Calculated properties

Formula, Symmetry, Case, Theory, Remark, Result
CuAl, "C2/m, monoclinic", "stoichiometric crystal, cell with β = 125°", RPBE + transition-state theory with r²SCAN vibrations, the same calculation in r2SCAN missed its lab check on diffusion in compounds; leaves out a mechanism that could be faster; a lower path may exist, Arrhenius activation energy at 300 °C of the net-transport (not tracer) diffusivity of Cu (along a) 1.46 eV; log10 of the net-transport (not tracer) diffusivity of Cu in cm²/s at 100 °C (along a) -20.7; log10 of the net-transport (not tracer) diffusivity of Cu in cm²/s at 300 °C (along a) -13.7; log10 of the net-transport (not tracer) diffusivity of Cu in cm²/s at 400 °C (along a) -11.8
CuAl2, I4/mcm, stoichiometric crystal, PBEsol + transition-state theory with r²SCAN vibrations, the same calculation in r2SCAN missed its lab check on diffusion in compounds; a lower path may exist, Arrhenius activation energy at 300 °C of the net-transport (not tracer) diffusivity of Cu (along c) 1.67 eV; log10 of the net-transport (not tracer) diffusivity of Cu in cm²/s at 100 °C (along c) -22.8; log10 of the net-transport (not tracer) diffusivity of Cu in cm²/s at 300 °C (along c) -14.9; log10 of the net-transport (not tracer) diffusivity of Cu in cm²/s at 400 °C (along c) -12.8